DFT results

Task: estimate the r²SCAN result for the (11-20) surface plane of Zr4Sb2AsP in P-3m1 (3.8 Å film) (remark: doubtful: it includes the strain energy of another functional's geometry).
Answer: surface energy per unit area 1.1 J m⁻²

Q: What does PBEsol give for As_Ge (site 2 of 4) in Sc2Nb3Ge3 in Amm2 (1 in 12)?
A: The density of states within about 0.4 eV of the Fermi energy is 0.542 states/eV per atom.

Q: What does HSE06 give for Ra2GeO4 in I4/mmm?
A: The formation energy per atom is -2.2 eV/atom.

Task: estimate the MACE-MPA-0+D3(BJ) (machine-learned potential) result for a neutral S vacancy in SnPt2SSe5 in P3m1 (36-atom cell, from the pure elements).
Answer: E_form 1.8 eV

Q: What does PET-OMAD-S (machine-learned potential) give for Y5PdCu4 in P4/mmm (remark: without LO-TO splitting)?
A: The highest Γ-point phonon frequency is 170 cm⁻¹.

Q: What does r²SCAN give for Si_Ti in Ruddlesden–Popper Sr3Ti2O7 in I4/mmm (1 in 8)?
A: The unit cell dimension a is 3.875 Å, the unit-cell parameter c is 20.26 Å, the average distance from the dopant site to its 6 nearest neighbors is 1.840 Å and the relative variation of the volume per atom is -1.798 %.

Q: What does HSE06+D3 give for a two-dimensional crystal of TiP2O6F2 in P-3 (1 layer)?
A: The computed Eg is 5.0 eV.

Task: estimate the r²SCAN result for neutral V_In (next to 2 P and 2 Sb) in In2PSb in Ima2 (32-atom cell, from the pure elements).
Answer: E_form 2.8 eV

Q: What does r²SCAN give for Hg_Ag in Ag2GeSTe2 in Cm (1 in 12)?
A: The unit cell dimension a is 7.368 Å, the lattice constant b is 13.13 Å, the unit-cell parameter c is 7.004 Å, the average distance from the dopant site to its 4 nearest neighbors is 2.790 Å and the relative variation of the volume per atom is 0.903 %.

Q: What does LDA give for Sc6SnPbS in P3m1?
A: The density of states within about 0.4 eV of the Fermi energy is 1.163 states/eV per atom.

Q: What does PBEsol give for neutral S_Te in Cu2STe in I-42d (32-atom cell, from the pure elements)?
A: The E_form is -0.3 eV.

Q: What does r²SCAN+SOC give for Pt_Pd (site 2 of 3) in NbPd5 in C2/m (20% Pt)?
A: The density of states within about 0.4 eV of the Fermi energy is 0.745 states/eV per atom.